First-principles data

Formula & Space group & Functional & Remark & Magnetic moment per atom [μB/atom] \\
\hline
Al₁₅As₄FeSb₁₂ & No. 160 & r2SCAN+rVV10 & - & 0.09 \\
Ba7HfN6 & Pbcn & r2SCAN+rVV10 & - & 0.00 \\
KLaP₂S₆ & No. 14 & r2SCAN+rVV10 & - & 0.00 \\
BrH₂Tb & No. 166 & rev-vdW-DF2 & 4f moments left out & 0.00 \\
O₁₁Ra₄Sn₄ & No. 38 & r²SCAN & - & 0.00 \\
GeIn₂Te₄ & No. 82 & r2SCAN+rVV10 & - & 0.00 \\
γ-BeLi₂O₄Si & - & r2SCAN+rVV10 & - & 0.00 \\
Au₃GaLi & No. 11 & r²SCAN & - & 0.00 \\
FeB-type PtY & No. 62 & r2SCAN+rVV10 & - & 0.00 \\
Ga24GeSi7C8N24 & Cm & r2SCANh & - & 0.00 \\
Br₃La₄Te₂ & No. 164 & r2SCAN+rVV10 & - & 0.00 \\
As₂GeK₂ & No. 72 & r2SCAN+rVV10 & - & 0.00 \\
Cu₁₆Fe₇NiSe₃₂Sn₈ & No. 8 & r²SCAN & the magnetic order is undecided & 0.03 \\
Rb2TiO3 & Cmce & r²SCAN & - & 0.00 \\
NiIn3 & Pnma & r2SCAN+rVV10 & - & 0.00 \\
Ba₅Rh₂ & No. 15 & r²SCAN & - & 0.00 \\